{"compound": "BaIrPtGa2", "space_group": "P4/nmm", "system": "(100) face, 4.4 Å film", "method": "HSE06", "remark": "doubtful: it includes the strain energy of another functional's geometry", "specific surface energy [J/m2]": 0.97}
{"compound": "LiC2HO2", "space_group": "P-1", "system": "(010) face, 9.4 Å film", "method": "LDA", "remark": "doubtful: it includes the strain energy of another functional's geometry", "specific surface energy [J/m2]": 0.35}
{"compound": "MnRh2Al3", "space_group": "P4/mmm", "system": "(110) surface, 8.3 Å film", "method": "HSE06", "remark": "doubtful: it includes the strain energy of another functional's geometry", "specific surface energy [J/m2]": 1.70}
{"compound": "Sc6In2N", "space_group": "Fm-3m", "system": "(111) surface, 10.3 Å film", "method": "r²SCAN+SOC", "remark": "doubtful: it includes the strain energy of another functional's geometry", "specific surface energy [J/m2]": 1.29}